Calculated properties

r2SCAN predicts that ZrMoSi in Pnma has an electronic DOS in a window of about ±0.4 eV centered on the Fermi energy of 0.437 states/eV per atom.
WC predicts that FeCo2Pb in Fm-3m has a calculated energy gap of 0.00 eV.